{"formula": "CoSn2", "sg": "I4/mcm, No. 140", "case": "+3% strain along [110], no Poisson relaxation", "xc": "SG4", "DOS near E_F (about ±0.2 eV) [states/eV per atom]": 0.500, "energy relative to the unstrained structure [meV atom⁻¹]": 10.41, "uniaxial stress (+ tensile, − compressive) [GPa]": 6.130}
{"formula": "C5Si4V", "sg": "P3m1, No. 156", "xc": "r²SCAN+SOC", "DOS near E_F (about ±0.2 eV) [states/eV per atom]": 0.120, "max. atomic spin moment m_s [μB]": 0.877, "largest orbital moment magnitude on any atom [μB]": 0.014}